Calculated properties

* (11-20) AuBaPd2 surface [R-3m, no. 166], d_slab = 6.9 Å: DFT-r2SCAN work function 3.46 eV
* Ag2AuCa4In [R-3m, no. 166], Cd-for-Au substitution, 1 of 4 replaced: DFT-PBEsol density of states within about 0.4 eV of the Fermi energy 0.606 states/eV per atom